Compound, System, Functional, Remark, E_ads (negative if bound) [eV]
N-precovered Mo(110) (8.0 N per nm²) with adsorbed HBr, 1.12 nm² cell, optB88-vdW//rev-vdW-DF2, the same calculation in rev-vdW-DF2 missed its lab check on clean surfaces, -0.34